Relaxed structures from a DFT study of In on Al's site at the Al core of the 90° Shockley partial in AlAs (F-43m)

They can include metastable forms and reference structures, such as a clean host or a free molecule. Learned potentials proposed many of the starting structures, and made any amorphous part.

The defect in the dipole's cell (Al287As288In, charge +3, net moment 1 μB), relaxed in r2SCAN:
576
Lattice="19.6482 -19.728 0.0167 22.0094 19.728 -0.0284 0 0 16.0645" pbc="T T T"
As 10.992 -10.279 0.018
As 17.979 -10.27 0.008
As 24.902 -10.254 0.004
Al 13.321 -9.432 0.006
Al 20.3 -9.449 0.007
Al 27.209 -9.448 0.006
As 20.339 -6.988 0.012
As 27.229 -6.998 0.011
Al 8.601 -6.184 0.008
Al 15.714 -6.157 0.009
Al 22.659 -6.16 0.009
Al 29.538 -6.208 0.028
As 15.842 -3.693 0.012
As 22.79 -3.698 0.008
As 29.604 -3.744 0.022
Al 18.209 -2.872 0.014
Al 25.113 -2.863 -0.002
As 18.543 -0.425 0.026
Al 20.881 0.423 0
As 35.479 2.829 0.005
As 21.191 2.871 0.006
As 14.421 3.031 0.003
Al 23.526 3.709 0
Al 16.715 3.775 0.009
As 30.654 6.108 0.037
As 16.763 6.21 0.016
As 23.634 6.166 0.003
Al 12.171 7.016 -0.012
Al 19.064 7.008 0.006
Al 25.965 6.975 0.005
Al 32.991 6.958 0
As 12.159 9.445 -0.005
As 25.996 9.439 -0.001
As 19.07 9.457 0.01
Al 14.466 10.233 0.034
Al 21.371 10.279 -0.003
Al 28.323 10.25 0.007
As 21.322 12.739 -0.011
As 28.29 12.718 -0.014
Al 16.724 13.487 -0.002
Al 23.627 13.554 -0.019
Al 30.638 3.627 0.098
As 14.432 12.674 0.078
Al 31.922 -3.017 0.232
Al 14.15 0.619 0.211
As 32.48 -0.609 0.743
In 11.718 0.639 1.236
As 34.782 -0.618 1.744
As 12.229 -3.544 1.899
As 28.848 -0.474 1.944
Al 24.368 0.427 1.94
As 10.98 3.069 1.916
Al 6.487 3.767 1.938
As 16.985 -16.845 2.004
Al 19.293 -16.013 2.004
As 19.177 -13.558 2.009
As 26.074 -13.525 1.997
Al 14.478 -12.766 2.016
Al 21.482 -12.731 2.007
As 14.476 -10.282 2.014
As 21.453 -10.276 2.011
As 28.341 -10.271 2.012
Al 16.812 -9.452 2.018
Al 30.655 -9.51 2.017
Al 9.83 -9.429 2.03
Al 23.757 -9.446 2.013
As 30.643 -7.081 2.021
As 16.854 -6.98 2.027
As 23.789 -6.992 2.014
As 9.843 -6.931 2.015
Al 19.194 -6.164 2.021
Al 26.097 -6.18 2.013
Al 12.181 -6.06 1.972
As 5.005 -3.71 2.009
As 19.327 -3.7 2.029
As 26.194 -3.72 2.006
Al 35.151 -3.048 2.016
Al 7.334 -2.907 2.028
Al 21.67 -2.863 2.012
Al 28.501 -2.931 2.02
Al 14.691 -2.838 2.003
As 6.918 -0.443 1.98
As 22.012 -0.413 1.997
Al 4.54 0.424 1.977
Al 39.33 0.432 1.954
As 4.234 2.873 1.983
As 17.761 2.87 2.024
As 24.694 2.874 1.997
Al 34.2 3.58 2.017
Al 20.075 3.705 2.02
Al 27.062 3.675 2.004
Al 13.265 3.862 1.983
As 27.142 6.143 2.009
As 34.152 6.076 1.999
As 20.178 6.161 2.016
As 13.316 6.278 2.012
Al 29.487 6.947 2.048
Al 8.72 7.025 1.977
Al 15.63 7.018 2.024
Al 22.49 6.993 2.012
As 29.515 9.434 2.017
As 15.622 9.452 2.038
As 22.518 9.454 2.008
Al 17.92 10.264 2.019
Al 24.835 10.27 2.005
As 17.872 12.714 2.017
As 24.799 12.735 1.994
Al 20.162 13.548 2
Al 27.117 13.549 1.995
As 20.041 16.007 1.981
Al 22.326 16.845 1.972
As 22.012 19.304 1.958
Al 32.935 -6.301 2.128
As 15.213 -0.429 2.133
Al 17.519 0.416 2.076
As 31.769 2.779 2.153
As 32.891 -3.867 2.269
Al 31.079 0.411 2.477
As 11.516 -0.351 3.834
As 38.125 -0.424 3.904
Al 27.698 0.414 3.9
Al 35.741 0.417 3.878
As 20.451 -16.853 4.011
Al 22.738 -16.012 4.009
As 15.681 -13.567 4.018
As 22.632 -13.564 4.015
Al 18.005 -12.74 4.016
Al 24.922 -12.73 4.012
As 10.993 -10.289 4.032
As 17.981 -10.278 4.02
As 24.888 -10.286 4.019
Al 20.301 -9.455 4.02
Al 27.187 -9.481 4.017
Al 13.315 -9.414 4.013
As 20.343 -6.996 4.023
As 27.185 -7.048 4.021
As 13.336 -6.916 3.999
Al 29.5 -6.333 4.029
Al 22.659 -6.164 4.02
Al 8.671 -6.078 4.023
Al 15.698 -6.133 4.034
As 29.49 -3.916 4.011
As 36.286 -3.77 4.046
As 15.796 -3.661 4.049
As 22.785 -3.706 4.018
As 8.689 -3.556 4.014
Al 3.788 -2.897 4.01
Al 18.187 -2.86 4.035
Al 25.103 -2.878 4.011
Al 11.134 -2.796 3.985
As 3.46 -0.435 3.989
As 25.394 -0.423 3.983
Al 1.124 0.424 3.982
Al 20.917 0.422 4.037
Al 7.601 0.642 3.988
As 28.214 2.835 4.034
As 14.302 2.887 3.981
As 21.209 2.872 4.021
As 35.459 2.857 4.003
As 7.626 3.025 3.99
Al 16.628 3.697 4.02
Al 23.541 3.707 4.009
Al 37.799 3.7 3.978
Al 9.933 3.805 3.957
As 9.865 6.236 3.993
As 16.723 6.153 4.03
As 23.648 6.169 4.014
Al 32.992 6.946 4.015
Al 12.169 7.041 4.018
Al 19.034 6.975 4.022
Al 25.978 6.988 4.014
As 19.057 9.431 4.022
As 12.152 9.468 4.026
As 26.018 9.461 4.01
Al 21.359 10.265 4.016
Al 28.349 10.29 4.018
As 21.316 12.726 4.008
As 28.348 12.779 4
Al 16.725 13.502 4.033
Al 23.62 13.546 4
As 23.498 16.009 3.983
Al 18.883 16.85 3.98
As 18.566 -0.416 4.1
Al 13.975 0.432 4.067
Al 30.623 3.62 4.15
As 30.649 6.101 4.08
Al 14.472 10.22 4.053
As 14.45 12.652 4.095
Al 31.701 -3.042 4.271
As 31.185 -0.625 4.804
As 28.874 -0.62 5.781
As 34.809 -0.481 5.918
Al 39.301 0.422 5.922
Al 10.995 0.649 5.928
As 16.966 -16.852 6.015
Al 19.282 -16.022 6.018
As 19.168 -13.565 6.026
As 26.076 -13.518 6.028
Al 14.514 -12.727 6.026
Al 21.476 -12.74 6.026
As 14.492 -10.254 6.018
As 21.445 -10.284 6.029
As 28.341 -10.257 6.027
Al 23.749 -9.457 6.026
Al 9.828 -9.434 6.04
Al 16.826 -9.445 6.027
As 16.867 -6.98 6.027
As 23.774 -7.006 6.03
As 9.839 -6.936 6.034
Al 19.204 -6.165 6.03
Al 26.082 -6.21 6.031
Al 12.186 -6.1 6.031
As 26.155 -3.761 6.027
As 5.014 -3.707 6.013
As 19.337 -3.706 6.03
As 12.243 -3.601 6.038
Al 28.465 -3.038 6.009
Al 7.34 -2.893 5.999
Al 21.677 -2.868 6.028
Al 35.127 -2.944 6.035
As 6.913 -0.425 6.018
As 22.024 -0.42 6.039
Al 4.543 0.432 5.993
Al 24.348 0.438 6.011
As 4.239 2.879 6
As 17.742 2.87 6.029
As 24.678 2.884 6.024
As 11.014 3.035 6.013
Al 20.067 3.698 6.022
Al 27.033 3.698 6.02
Al 34.279 3.692 6.047
Al 6.49 3.775 6.036
Al 13.338 3.801 6.017
As 13.306 6.229 6.02
As 20.175 6.158 6.028
As 27.132 6.16 6.029
As 34.2 6.155 6.022
Al 8.719 7.038 5.999
Al 15.62 7 6.041
Al 22.491 6.988 6.021
As 29.509 9.448 6.033
As 22.521 9.45 6.022
Al 17.92 10.247 6.031
Al 24.839 10.268 6.018
As 17.881 12.695 6.029
As 24.803 12.735 6.007
Al 20.163 13.553 6.013
Al 27.122 13.55 6.005
As 20.041 16.015 5.991
Al 22.327 16.851 5.989
As 22.011 19.311 5.95
Al 30.652 -9.485 6.052
As 30.642 -7.053 6.058
Al 32.945 -6.291 6.115
Al 14.657 -2.806 6.073
Al 17.362 0.43 6.078
Al 29.475 6.968 6.064
As 15.617 9.438 6.06
As 32.909 -3.854 6.199
As 14.942 -0.343 6.178
As 31.947 2.832 6.172
Al 32.596 0.454 6.486
As 10.187 -0.474 7.885
Al 27.94 0.419 7.916
Al 35.963 0.397 7.878
As 20.449 -16.855 8.023
Al 22.738 -16.015 8.029
As 15.682 -13.559 8.037
As 22.639 -13.56 8.031
Al 18.006 -12.734 8.037
Al 24.922 -12.698 8.03
As 17.979 -10.272 8.038
As 24.902 -10.253 8.034
Al 13.325 -9.443 8.035
Al 20.3 -9.45 8.037
Al 27.207 -9.442 8.035
As 13.366 -6.964 8.019
As 20.34 -6.989 8.042
As 27.228 -6.993 8.041
Al 8.61 -6.168 8.044
Al 15.717 -6.157 8.037
Al 22.66 -6.161 8.039
As 36.28 -3.793 8.023
As 8.525 -3.698 8.038
As 15.844 -3.692 8.035
As 22.791 -3.699 8.038
Al 3.817 -2.883 8.03
Al 10.866 -2.882 7.976
Al 18.211 -2.872 8.04
Al 25.114 -2.863 8.029
As 3.497 -0.422 8.025
As 18.545 -0.425 8.039
As 25.556 -0.419 7.957
As 38.269 -0.435 7.959
Al 1.126 0.421 7.999
Al 20.882 0.424 8.023
Al 7.936 0.483 8.048
As 35.479 2.83 8.036
As 7.65 2.921 8.011
As 21.192 2.873 8.034
As 28.245 2.857 8.006
As 14.428 3.032 8.043
Al 23.527 3.711 8.03
Al 37.802 3.707 8.009
Al 9.891 3.843 8.03
Al 16.718 3.776 8.048
As 23.636 6.168 8.034
As 9.864 6.261 8.005
Al 12.178 7.023 8.033
Al 19.066 7.011 8.04
Al 25.967 6.979 8.038
Al 32.991 6.957 8.033
As 12.161 9.449 8.032
As 26 9.445 8.031
As 19.073 9.46 8.042
Al 21.375 10.284 8.03
Al 28.327 10.258 8.041
As 21.328 12.744 8.022
As 28.298 12.73 8.022
Al 16.725 13.489 8.031
Al 23.634 13.561 8.016
As 23.518 16.025 7.998
Al 18.886 16.829 8.003
As 10.992 -10.28 8.052
Al 29.538 -6.208 8.06
As 29.604 -3.744 8.054
Al 30.638 3.626 8.131
As 30.654 6.108 8.069
As 16.765 6.212 8.05
Al 14.468 10.235 8.069
As 14.433 12.676 8.111
Al 31.921 -3.017 8.264
Al 13.989 0.64 8.29
As 32.478 -0.609 8.775
Al 11.673 0.658 9.454
As 34.781 -0.617 9.775
As 12.265 -3.597 9.932
As 16.986 -16.844 10.033
Al 19.294 -16.012 10.034
As 19.177 -13.558 10.04
As 26.072 -13.516 10.028
Al 14.48 -12.769 10.048
Al 21.482 -12.731 10.038
As 14.478 -10.287 10.046
As 21.452 -10.275 10.042
As 28.338 -10.254 10.041
Al 16.813 -9.454 10.048
Al 23.756 -9.445 10.043
As 23.788 -6.991 10.045
Al 26.095 -6.176 10.043
Al 12.194 -6.095 10.002
As 5.027 -3.69 10.047
As 26.193 -3.718 10.038
Al 35.151 -3.047 10.048
Al 21.672 -2.863 10.042
Al 14.708 -2.835 10.031
As 28.847 -0.474 9.977
As 22.014 -0.413 10.021
Al 4.607 0.433 10.046
Al 24.37 0.427 9.969
Al 39.332 0.433 9.977
As 4.235 2.875 10.02
As 24.694 2.875 10.027
As 11 2.971 9.986
Al 34.2 3.579 10.048
Al 27.063 3.676 10.036
Al 6.484 3.775 9.993
Al 13.268 3.842 10.02
As 27.142 6.144 10.041
As 34.152 6.075 10.031
As 20.182 6.164 10.049
Al 8.712 7.045 10.009
Al 22.493 6.997 10.044
As 22.523 9.459 10.04
Al 24.84 10.278 10.038
As 17.873 12.713 10.049
As 24.809 12.745 10.028
Al 20.162 13.549 10.032
Al 27.127 13.567 10.031
As 20.043 16.008 10.012
Al 22.327 16.847 10.003
As 22.015 19.305 9.973
Al 30.656 -9.505 10.053
Al 9.829 -9.427 10.063
As 30.644 -7.077 10.055
As 16.857 -6.982 10.055
As 9.844 -6.928 10.051
Al 19.196 -6.164 10.051
As 19.329 -3.7 10.056
Al 28.5 -2.93 10.052
Al 7.349 -2.846 10.072
As 6.994 -0.38 10.117
As 15.223 -0.423 10.12
Al 17.523 0.417 10.083
As 17.772 2.871 10.055
Al 20.082 3.707 10.051
As 13.311 6.263 10.053
Al 29.487 6.948 10.08
Al 15.626 7.01 10.058
As 15.621 9.447 10.072
As 29.515 9.436 10.05
Al 17.919 10.262 10.051
Al 32.936 -6.299 10.161
As 31.768 2.779 10.186
As 32.891 -3.865 10.302
Al 31.078 0.411 10.51
As 11.706 -0.386 11.737
As 38.125 -0.423 11.929
Al 27.696 0.414 11.933
Al 35.742 0.417 11.908
As 20.445 -16.851 12.041
Al 22.733 -16.008 12.041
As 22.629 -13.56 12.046
Al 18.005 -12.739 12.048
Al 24.919 -12.725 12.045
Al 27.182 -9.471 12.047
Al 13.318 -9.423 12.048
As 13.343 -6.93 12.035
As 29.489 -3.914 12.044
Al 3.785 -2.89 12.042
Al 25.102 -2.878 12.044
Al 11.162 -2.798 11.98
As 3.434 -0.434 12.001
As 25.391 -0.423 12.015
Al 1.111 0.425 12.002
As 14.328 2.882 12.012
As 35.459 2.857 12.035
As 7.611 3.033 12.022
Al 23.545 3.708 12.041
Al 37.799 3.7 12.009
Al 9.903 3.839 11.994
As 23.651 6.171 12.046
As 9.867 6.264 12.008
Al 32.992 6.945 12.047
Al 25.981 6.991 12.046
As 26.022 9.465 12.042
Al 21.36 10.266 12.048
As 21.316 12.726 12.039
As 28.356 12.788 12.034
Al 23.62 13.547 12.032
As 23.496 16.008 12.015
Al 18.882 16.851 12.01
As 15.681 -13.567 12.051
As 10.994 -10.291 12.063
As 17.981 -10.277 12.053
As 24.885 -10.282 12.051
Al 20.301 -9.454 12.052
As 20.342 -6.994 12.055
As 27.182 -7.04 12.053
Al 29.499 -6.33 12.061
Al 22.659 -6.164 12.053
Al 8.678 -6.056 12.059
Al 15.702 -6.139 12.063
As 36.286 -3.77 12.078
As 15.807 -3.668 12.075
As 22.783 -3.704 12.05
As 8.701 -3.527 12.053
Al 18.194 -2.861 12.064
As 18.577 -0.418 12.11
Al 14.057 0.428 12.089
Al 20.924 0.422 12.061
As 28.213 2.835 12.066
As 21.214 2.873 12.052
Al 16.642 3.7 12.053
As 30.649 6.101 12.112
As 16.727 6.154 12.063
Al 12.17 7.044 12.055
Al 19.036 6.977 12.055
As 19.057 9.431 12.054
As 12.155 9.471 12.059
Al 14.473 10.222 12.086
Al 28.352 10.297 12.05
As 14.451 12.653 12.127
Al 16.726 13.503 12.065
Al 7.923 0.635 12.161
Al 30.623 3.619 12.182
Al 31.7 -3.04 12.304
As 31.184 -0.624 12.837
Al 10.476 0.655 13.527
As 28.873 -0.619 13.814
As 16.962 -16.853 14.048
Al 19.277 -16.02 14.049
As 5.008 -3.712 14.04
Al 28.464 -3.038 14.042
Al 7.325 -2.858 14.037
As 34.812 -0.48 13.95
As 6.784 -0.424 14.035
Al 4.48 0.434 14.013
Al 24.345 0.438 14.045
Al 39.293 0.421 13.951
As 4.224 2.885 14.031
As 10.98 2.985 14.002
Al 13.298 3.753 14.029
As 13.296 6.194 14.049
Al 8.709 7.051 14.015
Al 24.838 10.266 14.049
As 24.8 12.732 14.038
Al 20.159 13.549 14.044
Al 27.118 13.549 14.035
As 20.036 16.012 14.022
Al 22.321 16.849 14.017
As 21.997 19.308 13.972
As 19.167 -13.564 14.059
As 26.069 -13.515 14.06
Al 14.514 -12.726 14.062
Al 21.475 -12.738 14.058
As 14.492 -10.253 14.057
As 21.444 -10.282 14.063
As 28.337 -10.247 14.054
Al 23.749 -9.456 14.06
Al 30.651 -9.482 14.083
Al 9.829 -9.432 14.069
Al 16.826 -9.444 14.061
As 30.642 -7.051 14.09
As 16.867 -6.979 14.062
As 23.774 -7.005 14.064
As 9.841 -6.935 14.063
Al 32.946 -6.29 14.146
Al 19.203 -6.163 14.065
Al 26.082 -6.21 14.066
Al 12.188 -6.093 14.056
As 26.155 -3.76 14.061
As 19.335 -3.703 14.066
As 12.251 -3.594 14.054
Al 21.677 -2.867 14.062
Al 35.128 -2.943 14.067
Al 14.671 -2.824 14.101
As 22.019 -0.418 14.073
Al 17.407 0.423 14.101
As 17.752 2.868 14.062
As 24.677 2.884 14.058
Al 20.074 3.698 14.055
Al 27.033 3.698 14.053
Al 34.28 3.692 14.079
Al 6.481 3.775 14.051
As 20.178 6.157 14.06
As 27.132 6.16 14.061
As 34.201 6.155 14.054
Al 15.607 6.985 14.072
Al 22.492 6.987 14.053
Al 29.475 6.968 14.096
As 15.612 9.426 14.091
As 22.52 9.449 14.053
As 29.51 9.448 14.064
Al 17.915 10.241 14.063
As 17.877 12.689 14.061
As 32.91 -3.853 14.23
As 15.016 -0.373 14.184
As 31.948 2.832 14.204
Al 32.598 0.454 14.518
As 10.089 -0.523 15.626
Al 27.938 0.419 15.949
Al 35.965 0.396 15.913
Al 10.831 -2.868 15.961
As 3.435 -0.435 16.042
As 25.553 -0.418 15.991
As 38.272 -0.436 15.995
Al 1.088 0.418 16.031
Al 7.895 0.453 16.003
As 7.635 2.902 16.026
As 28.245 2.857 16.039
Al 37.802 3.707 16.043
Al 9.863 3.852 15.996
As 9.852 6.269 16.016
As 23.506 16.016 16.028
Al 18.885 16.828 16.036
As 20.441 -16.855 16.057
Al 22.73 -16.012 16.056
As 15.683 -13.559 16.071
As 22.637 -13.558 16.065
Al 18.006 -12.733 16.07
Al 24.922 -12.699 16.062
As 13.358 -6.947 16.057
As 36.279 -3.795 16.055
As 8.508 -3.723 16.06
Al 3.802 -2.892 16.051
